First-principles data

compound, symmetry, theory, permittivity at 633 nm (ε1), permittivity at 633 nm (ε2)
SnIn₂Ir₃Y₃, Amm2, r2SCAN, 0.68, 12